First-principles data

HSE06 hybrid DFT predicts that CsRbBeF₄ (P2₁/m) has a theoretical energy gap of 8.71 eV.

HSE06 hybrid DFT predicts that Np(BF₄)₃ (P6₃/m) has a theoretical energy gap of 4.25 eV.

r2SCAN meta-GGA gives Pd5B (P21/c) a theoretical energy gap of 0.00 eV.

HSE06 hybrid DFT gives CrZr6I12 (R-3) a theoretical energy gap of 1.59 eV.